rhombohedral YbMo6S8 (space group R-3, #148)
functional: r²SCAN
Pugh's ductility index (B/G): 2.38
P-wave velocity V_P: 4.43 km/s
transverse speed of sound: 2.30 km/s
Debye sound velocity v_D: 2.57 km/s
characteristic Debye temperature Θ: 290 K
minimum lattice thermal conductivity: 0.72 W/(m·K)

monoclinic Pt2Ag8Au (space group C2/m, #12)
functional: r²SCAN
optical absorption per unit volume of a small spherical particle in water between 400 and 700 nm: 26 μm²/μm³
optical absorption per unit volume of a small spherical particle in water between 700 and 1350 nm: 4.1 μm²/μm³

monoclinic Tl2TeSe2 (space group C2/c, #15)
functional: r²SCAN+rVV10
Tl 6s electron count per atom (filled states): 1.8
barycentre of the filled part of the Tl 6s band referenced to the valence band edge E_v: -4.83 eV
Tl 6p electron count per atom (filled states): 1.1
Te 5s electron count per atom (filled states): 1.8
barycentre of the filled part of the Te 5s band referenced to the valence band edge E_v: -10.46 eV
Te 5p electron count per atom (filled states): 4.0

orthorhombic BaAuGa2Sn (space group Imm2, #44)
functional: r²SCAN
Ba 5d contribution to N(E_F) in states per eV per Ba atom: 0.34
Au 5d contribution to N(E_F) in states per eV per Au atom: 0.085
Ga 4s contribution to N(E_F) in states per eV per Ga atom: 0.062
Ga 4p contribution to N(E_F) in states per eV per Ga atom: 0.34
Sn 5s contribution to N(E_F) in states per eV per Sn atom: 0.058
Sn 5p contribution to N(E_F) in states per eV per Sn atom: 0.31